Simulation summary

At the PBEsol level, the ScZrTaO6(100) surface (P42nm) (7.2 Å film) shows a surface energy of 1.21 J/m².
According to SevenNet-l3i5 (machine-learned potential), the ordered Hf0.5Zr1.5Au(110) surface (P4mm) (9.2 Å film) has a surface energy of 1.27 J/m².
At the HSE06 level, the Y2IrNi(110) surface (Fm-3m) (11.9 Å film) (remark: doubtful: it includes the strain energy of another functional's geometry) shows a surface energy of 1.26 J/m².
According to PBEsol, the Pb2RuBiO6(001) surface (P21/c) (4.2 Å film) (remark: not the ground state) has a surface energy of 0.75 J/m².
At the EAM (force field) level, the Ta5W3(110) surface (P4/mmm) (11.4 Å film) shows a surface energy of 2.13 J/m².
According to PBEsol, the MgSc4Al5(101) surface (P4/mmm) (6.2 Å film) has a surface energy of 1.48 J/m².
According to EAM (force field), the CoPdNi2(11-20) surface (R3m) (3.8 Å film) has a surface energy of 1.94 J/m².
At the PET-MAD-S 1.6 (machine-learned potential) level, the B4NP2As(010) surface (Cm) (7.6 Å film) shows a surface energy of 0.37 J/m².
At the MACE-MPA-0 (machine-learned potential) level, the (100) surface of MgZnO2 (Pna21) (11.3 Å film) shows a surface energy of 1.09 J/m².
At the r2SCAN level, the (100) surface of Y2Sc3GaN6 (C2/m) (20.6 Å film) shows a surface energy of 0.94 J/m².
According to PBEsol, the (100) surface of Sr2TiO3F2 (P4/nmm) (5.6 Å film) has a surface energy of 0.78 J/m².
According to BEEF-vdW, the Ru2Si(010) surface (Pnma) (6.0 Å film) (remark: doubtful: it includes the strain energy of another functional's geometry) has a surface energy of 2.27 J/m².